First-principles data

cubic AgAlKFrCl6 [F-43m] | TM (remark: doubtful) | hole effective mass m_h* harmonically averaged over directions: 1.127 m0